Calculated properties

Ba4ZrO6 (R-3c), (11-20) surface, ending in 2 Ba over 2 O by r²SCAN => surface energy 0.7 J/m²
(001)-oriented orthorhombic BiVO4 surface, outermost layer O, subsurface O and BiV by r²SCAN => tensile surface stress averaged over directions 0.8 N/m
rutile TiO2 (P42/mnm), Nb on Ti's site next to interstitial H by HSE06 (remark: sensitive to the host's soft mode; shallow levels aren't counted) => highest stable charge 2 e, lowest stable charge 0 e
alpha-PbO2-type SnO2, point defect Li_i by HSE06 => transition level above valence band (+1/0) 3.11 eV, transition level below conduction band (+1/0) 0.02 eV